[r2SCAN] amorphous InGaZnO4 (cooled at 270 K/ps), O atom (bonded to 1 In, 1 Ga and 2 Zn; 3.96 Å from the defect) at interstitial H (charge +1; as a hydroxyl; nearest metals Ga at 2.3 Å, Ga at 2.7 Å, Zn at 2.7 Å, In at 2.8 Å and Zn at 3.0 Å) (remark: not checked against measurements; a learned potential made the glass; without the cell's charged background, about 0.2 eV higher per unit of positive charge; with the core hole its sign may differ): initial-state chemical shift of the O 1s binding energy from its mean in the defect-free film = 0.88 eV, O 1s BE shift (initial state only, same atom, defective minus pristine) = 0.02 eV